Computed values

We ran r2SCAN meta-GGA on hexagonal Ga3PtRh2Sc3 [P-62m, hexagonal] and found that its field gradient Vzz (Pt) is 17.7 ×10²¹ V/m² and its field gradient's asymmetry (Pt) is 0.00.
We ran r2SCAN meta-GGA on tetragonal PtIrYSi2 [P4/nmm, tetragonal] and found that its field gradient Vzz (Ir) is 2.31 ×10²¹ V/m², its field gradient's asymmetry (Ir) is 0.00, its quadrupole coupling size (Ir) is 45.5 MHz and its highest NQR line (Ir) is 22.7 MHz.
We ran r2SCAN meta-GGA on Y3IrPt2Zn3 [P-62m] and found that its field gradient Vzz (Pt) is 21.5 ×10²¹ V/m² and its field gradient's asymmetry (Pt) is 0.00.
We ran r2SCAN+rVV10 on monoclinic Ga2HgPbI8 [C2/m, monoclinic] and found that its field gradient Vzz (Hg) is 3.62 ×10²¹ V/m², its field gradient's asymmetry (Hg) is 0.24, its quadrupole coupling size (Hg) is 33.9 MHz and its highest NQR line (Hg) is 17.1 MHz.